Simulation summary

At the r2SCAN+rVV10 level, a gain peak (mostly the symmetric N-H stretch of weakly hydrogen-bonded NH2 bonded to Si; the lower in wavenumber of 2 such) in the infrared difference spectrum (after less before, reacting groups only, field normal to the surface, 20 cm-1 line width) of the step N-H* + MoCl5 → N-MoCl4* + HCl on (0001)-oriented β-Si3N4 with 6.0 NH2 and 6.0 NH surface species per nm² (supercell cross-section 1.5 nm²) (remark: such values missed their lab check in r2SCAN+rVV10; the product may have lower forms) shows a harm. freq. of 3448 cm-1. At the rev-vdW-DF2 level, the band of the antisymmetric C-H stretch of CH3 bonded to O (2 modes per cell) at the reacting site after the step O-H* + Hf(MeCp)2Me(OMe) → O-Hf(MeCp)2(OMe)* + CH4 on α-cristobalite SiO2(101) surface with 4.9 single silanol groups per nm² (supercell cross-section 1.6 nm²) (remark: such values missed their lab check in r2SCAN+rVV10; the product may have lower forms) shows an intensity-weighted centroid of the harmonic frequencies of 2972 cm-1. According to rev-vdW-DF2, the band of the Ge-Si stretch of SiH bonded to two Cl and Ge (one mode per cell) at the reacting site after the step SiH2Cl2(g) → SiHCl2* + H* (at two bonded surface atoms (bare Ge and bare Ge)) on otherwise hydrogen-covered germanium (110) face (supercell cross-section 1.4 nm²) (remark: the product may have lower forms) has a harm. freq. of 314 cm-1. According to DFT (PBEsol), the band of the symmetric Si-Cl stretch of Cl bonded to Si (one mode per cell) at the reacting site after the step SiH2Cl2(g) → SiHCl2* + H* (at the two atoms of one dimer (bare Si and bare Ge)) on (2×1) reconstruction of clean Si(001) (supercell cross-section 2.4 nm²) (remark: the product may have lower forms) has a harm. freq. of 511 cm-1. At the DFT (PBEsol) level, the band of the bend of CH bonded to three Si (4 modes per cell) at the reacting site before the step H* + H* → H2(g) (at two neighbouring atoms of a step's edge (C-H and C-H); with very narrow terraces) on stepped 4H-SiC(0001) (bilayer steps, H-covered) (supercell cross-section 2.6 nm²) shows an intensity-weighted centroid of the harmonic frequencies of 916 cm-1. At the rev-vdW-DF2 level, the band of the symmetric N-C stretch of CH3 bonded to N (mixed with the rock of CH3 bonded to N; 3 modes per cell) at the reacting site after the step Si-H* + Hf(NMe2)4 → Si-Hf(NMe2)3* + HNMe2 on H:Si0.5Ge0.5(100)-2×1 with both atoms of every dimer singly H-terminated (supercell cross-section 1.2 nm²) (remark: one random arrangement of the alloy; the product may have lower forms) shows an intensity-weighted centroid of the harmonic frequencies of 935 cm-1. At the RPBE at r2SCAN's lattice level, carbon on the oxygen site neighboring silicon on the aluminum site (CO–SiAl) in alpha-Al2O3 (charge -1, C1 symmetry, local vibrational mode: the highest of 2, mainly a stretch of Si-C) (remark: its lab check passed, but had no case like this) shows a harm. freq. of 1130 cm-1. According to r2SCAN meta-GGA, carbon on the oxygen site neighboring magnesium on the zirconium site (CO–MgZr) in monoclinic ZrO2 in P21/c (charge +4, at a 3-fold site of O, C1 symmetry, local vibrational mode: the highest of 3) (remark: its lab check passed, but had no case like this) has a harm. freq. of 1613 cm-1 and an ω_harm (¹²C → ¹³C at the defect's C) of 1568 cm-1.